Simulation summary

| formula | space group | theory | absorption cross section per unit volume of a small sphere in water from 400 to 700 nm [μm²/μm³] | absorption cross section per unit volume of a small sphere in water from 700 to 1350 nm [μm²/μm³] |
|---|---|---|---|---|
| tetragonal BaCaZn | P4/nmm, #129 | r²SCAN+rVV10 | 41 | 6.0 |
| HfPdAu6 | C2/m | r2SCAN | 15 | 6.0 |
| Sc10Si3Sb3 | P-62m | r2SCAN | 16 | 5.8 |
| trigonal Ba₃YIn₂O₆ | P-3m1, #164 | r2SCAN | 6.3 | 1.8 |
| hexagonal AgTaS₂ | P6₃/mmc, #194 | r2SCAN | 12 | 4.6 |
| Mg7Zn2 | P-3m1 | r2SCAN | 5.3 | 1.3 |
| tetragonal BaSr₂CaAg | P4/mmm, #123 | r2SCAN | 55 | 9.1 |
| tetragonal Na₂Sc₂Bi₂O | I4/mmm, #139 | r2SCAN | 10 | 5.2 |
| rhombohedral Sc₃MnRh₄ | R-3m, #166 | r2SCAN | 19 | 4.7 |
| YRh2Ga3 | P6/mmm | r2SCAN | 21 | 6.9 |
| orthorhombic CaCu₂GaSi | Imm2, #44 | r2SCAN | 17 | 6.9 |
| orthorhombic ZrPd₆Al₅ | Cmmm, #65 | r2SCAN | 20 | 6.0 |